HSE06 gives GeSi11 (P3m1, no. 156) a theoretical widest gap near the Fermi level of 0.933 eV and a theoretical gap between filled and empty levels of 0.933 eV.

PBEsol gives a FeB-type HfSi(010) slab (Pnma, no. 62) (3.8 Å thin film) a work function of 4.12 eV.